DFT results

* C6 Si5 Sn1 (R3), -0.8% isotropic strain within the (0001) plane: GFN1-xTB (tight binding) electron effective mass m* 0.62 m0
* ordered W0.5Mo0.5S2 (R3m), under biaxial strain of +2.4% in the (0001) plane, other dimensions fixed: GFN1-xTB (tight binding) (remark: doubtful: it relaxed to a cell whose proportions differ from the given one's by over 8%) electron effective mass m* 0.79 m0
* I2 Na1 Tl1 (P4/mmm): DFT-PBEsol electron effective mass m* 0.43 m0
* ordered Mg0.5Zn0.5Se0.75Te0.25 (Cm): PBEsol+D3(BJ) electron effective mass m* 0.14 m0
* ordered AlP0.8Sb0.1As0.1 (Pm): PBE+D3 (remark: doubtful) electron effective mass m* 0.32 m0
* Hf3 S4 Se2 (Cm), -1% isotropic strain within the (010) plane: PBE+D3(BJ) electron effective mass m* 0.49 m0
* ordered YIn0.5Ga0.5O3 (P-6m2), +3.6% shear, axes [11-20] and [0001]: DFT-PBE electron effective mass m* 0.37 m0
* O5 Ta1 V1 (P2/m): DFT-PBEsol (remark: doubtful) electron effective mass m* 0.78 m0
* Li3AsO4 (Pmn21), -1.2% uniaxial strain along [001]: SCAN electron effective mass m* 0.60 m0
* Hf1 O9 Sr3 Ti2 (P4/mmm), +2.4% axial strain along [001] at fixed cross-section: DFT (r2SCAN) electron effective mass m* 0.68 m0
* 21R-SiC, under biaxial strain of +1.6% in the (0001) plane, other dimensions fixed: DFT-PBEsol electron effective mass m* 0.43 m0 [measured: unstrained SiC (phase not stated): electron mass = 0.6 m_e (mean value)]
* Hf1 O4 Sn1 (P-421m): DFT (r2SCAN) electron effective mass m* 0.43 m0